Simulation summary

r2SCAN run on Sn4Pd6Sr (P-6m2, hexagonal) finished: states at the Fermi level per eV per atom of its element (Sr 4d) = 0.44, states at the Fermi level per eV per atom of its element (Pd 4d) = 0.22, states at the Fermi level per eV per atom of its element (Sn 5s) = 0.047, states at the Fermi level per eV per atom of its element (Sn 5p) = 0.39
r2SCAN run on SnZrTe (P4/nmm, tetragonal) finished: permittivity at 633 nm (ε1) = 14, permittivity at 633 nm (ε2) = 19
r2SCAN run on Sn4AuNi (P4/mmm, tetragonal) finished: states at Fermi level with spin-orbit coupling = 0.44 per eV per atom
r2SCAN run on AlTi3C4 (Pm-3m, cubic) finished: states at the Fermi level per eV per atom of its element (Ti 3d) = 0.27, states at the Fermi level per eV per atom of its element (Al 3p) = 0.058, states at the Fermi level per eV per atom of its element (C 2p) = 0.45
r²SCAN+rVV10 run on Cs6PbBr8 (R-3) finished: field gradient Vzz (Cs) = 3.07 ×10²¹ V/m², field gradient's asymmetry (Cs) = 0.63, quadrupole coupling size (Cs) = 0.255 MHz, highest NQR line (Cs) = 0.052 MHz, field gradient Vzz (Pb) = 2.21 ×10²¹ V/m², field gradient's asymmetry (Pb) = 0.00
r²SCAN+rVV10 run on Rh2Sr3Sb3 (Cmcm, orthorhombic) finished: plasma frequency = 2.85 eV, rms Fermi velocity = 3.74 ×10⁵ m/s, resistivity times mean free path = 25.2 ×10⁻¹⁶ Ω m², lowest plasma frequency = 2.02 eV, highest plasma frequency = 3.93 eV, resistivity times mean free path along best axis = 15.0 ×10⁻¹⁶ Ω m²
r²SCAN + spin-orbit coupling run on PaTl2KS4 (P2/m, monoclinic) finished: valence spin splitting = 0.00 meV, valence spin splitting coefficient α = 0.00 eV Å, conduction spin splitting = 0.00 meV, conduction spin splitting coefficient α = 0.00 eV Å
r²SCAN+U run on KCrSnO4 (Pm) finished: sizes of spin moments (with spin-orbit coupling, Cr) = 2.48 μB